DFT results

- ThB6(3 1 1) slab (Pm-3m), 6.2 Å thin film: DFT-r2SCAN mean nearest-neighbour (NN) spacing 1.812 Å, film thickness t from the outermost nuclear positions 5.895 Å, separation of the closest pair of atoms 1.616 Å
- Zn3S2Se(11-20) slab (P3m1), 5.8 Å thin film: DFT-PBEsol mean nearest-neighbour (NN) spacing 2.291 Å, film thickness t from the outermost nuclear positions 4.354 Å, separation of the closest pair of atoms 2.248 Å